## CoTeI [P21/m], sheet, 2 layers
SCAN results
CBM depth below vacuum: 4.20 eV

## CsLiPbSe2 [C2/m], (100) surface, 7.6 Å thick film
HSE03+SOC results
CBM depth below vacuum: 2.53 eV

## Hg2Zn3Se2Te3 [R3m], (11-20) surface, 6.5 Å thick film
GGA-PBEsol results
CBM depth below vacuum: 4.15 eV

## M-type yttrium orthotantalate, (110) surface, 4.7 Å thick film
r²SCAN results
CBM depth below vacuum: 1.51 eV

## CdZnS2 [I-42d], (110) surface, 4.0 Å thick film
GGA-PBEsol results
CBM depth below vacuum: 3.69 eV

## MnAg3S4 [I-42m], (100) surface, 5.6 Å thick film
HSE results
CBM depth below vacuum: 5.35 eV

## BaAgInP2 [C2/m], (100) surface, 12.9 Å thick film
r²SCAN results
CBM depth below vacuum: 3.12 eV

## In2Al3P4Sb [R3m], (11-20) surface, 4.1 Å thick film
r²SCAN results
CBM depth below vacuum: 3.57 eV

## 4H-plumbous iodide [P63mc], 2D sheet, number of layers: 3
LDA results
CBM depth below vacuum: 4.28 eV

## Hf2S3Se [P21/m], 2D sheet, number of layers: 2
MGGAC results
CBM depth below vacuum: 5.19 eV

## U3O8 [Cmmm], (100) surface, 3.5 Å film
PBEsol+U results
CBM depth below vacuum: 4.63 eV

## RbLiSe [P4/nmm], (100) surface, 20.5 Å thick film
GGA-PBEsol results
CBM depth below vacuum: 1.82 eV